Task: estimate the PET-OMat-S (machine-learned potential) result for RuRhCo2Al4 (Pmm2).
Answer: arithmetic mean of the Voigt and Reuss shear moduli 109.5 GPa and isotropic Young's modulus in the Voigt–Reuss–Hill (VRH) scheme 273.9 GPa